* hydroxyl-covered m-HfO2(-111) with terminal OH at 2.3/nm², bridging OH at 2.3/nm² and H2O at 2.3/nm², surface O atom (bonded to 2 H and Hf; donating an H bond to O; level with the surface's top heavy atom; one of 3 alike): r2SCAN+rVV10 minimum O–H bond length 0.97 Å, longest O–H bond length 1.01 Å, bond distance R(O–Hf) 2.29 Å, d(H···O) of the donated H-bond 1.64 Å
* monoclinic ZrO2(-111) hydroxylated to 4.5 bridged OH groups/nm², surface O atom (bonded to 2 H and Zr; donating an H bond to Br; 1.0 Å above the adsorbate-free surface's top heavy atom) beside reacted HBr (split into Br (on Zr) and H (on O)), θ = 0.75 nm⁻²: r2SCAN+rVV10 (remark: other products may be lower) minimum O–H bond length 0.97 Å, longest O–H bond length 0.99 Å, bond distance R(O–Zr) 2.31 Å, d(H···Br) of the donated H-bond 2.29 Å
* amorphous Al2O3 with 7.2 OH per nm², surface O atom (bonded to 2 H and Al; donating an H bond to O; level with the adsorbate-free surface's top heavy atom) beside reacted HCOOH (split into CHO2 (on Al) and H (on O)), coverage 0.90 per nm²: r2SCAN+rVV10 (remark: one small patch, and a learned potential made the glass; the surface is metastable, as it has a lower form; other products may be lower) minimum O–H bond length 0.96 Å, longest O–H bond length 1.06 Å, bond distance R(O–Al) 1.84 Å, d(H···O) of the donated H-bond 1.42 Å
* low-cristobalite SiO2 (101) facet terminated by single silanols at 4.9/nm², O atom (in a molecule with no bond to the surface; bonded to 2 H; accepting 2 H bonds from O, donating an H bond to O) of intact adsorbed H2O, θ = 0.61 nm⁻²: r2SCAN+rVV10 minimum O–H bond length 0.96 Å, longest O–H bond length 0.98 Å, shortest H-bond length H···A (accepted from O) 1.80 Å, d(H···O) of the donated H-bond 1.80 Å, Δz above the uppermost heavy atom of the adsorbate-free surface 1.0 Å
* AlN(10-10) with one OH adsorbed at each top-layer Al site and one H at each top-layer N site, surface O atom (bonded to 2 H and Al; donating an H bond to Cl, donating an H bond to O; 0.1 Å above the adsorbate-free surface's top heavy atom) beside reacted HCl (split into Cl (with no bond to the surface) and H (on O)), θ = 1.08 nm⁻²: r2SCAN+rVV10 (remark: the surface is metastable, as it has a lower form; other products may be lower) minimum O–H bond length 1.01 Å, longest O–H bond length 1.05 Å, bond distance R(O–Al) 1.81 Å, d(H···O) of the donated H-bond 1.65 Å, d(H···Cl) of the donated H-bond 1.79 Å
* a-InGaZnO4 (6.9 OH/nm²), O atom (bonded to 2 H, and to Ga of the surface; donating an H bond to O) of intact adsorbed H2O, θ = 0.86 nm⁻²: r2SCAN+rVV10 (remark: one small patch, and a learned potential made the glass; the surface is metastable, as it has a lower form) minimum O–H bond length 0.97 Å, longest O–H bond length 1.00 Å, d(O–Ga_surf) 2.19 Å, d(H···O) of the donated H-bond 1.62 Å, Δz above the uppermost heavy atom of the adsorbate-free surface -1.5 Å
* hydroxylated wurtzite ZnO(0001) (5.6 bridging OH/nm²), surface O atom (bonded to 2 H and Zn; donating an H bond to O, donating an H bond to S; 0.6 Å above the adsorbate-free surface's top heavy atom) beside reacted H2S (split into SH (on Zn) and H (on O)), θ = 0.92 nm⁻²: r2SCAN+rVV10 (remark: the slab has an unscreened polarization field; other products may be lower) minimum O–H bond length 0.99 Å, longest O–H bond length 1.00 Å, bond distance R(O–Zn) 2.05 Å, d(H···O) of the donated H-bond 1.66 Å, d(H···S) of the donated H-bond 2.26 Å